compound & system & functional & remark & binding energy E$_b$ of the copper 2p3/2 level with respect to the Fermi energy after calibration to one experimental line [eV] & Cu 2p3/2 core-level shift with respect to the substrate line [eV] \\
\hline
bare Cu(111) & surface Cu atom (bonded to 9 Cu, and to Ge of the adsorbate; level with the adsorbate-free surface's top heavy atom) beside reacted Ge2H6 (split into Ge2H5 (on Cu) and H (on Cu)), coverage 1.14 per nm² & PBEsol ΔSCF on r²SCAN+rVV10 geometries & its lab check passed, but had no case like this; other products may be lower & 932.75 & -0.06 \\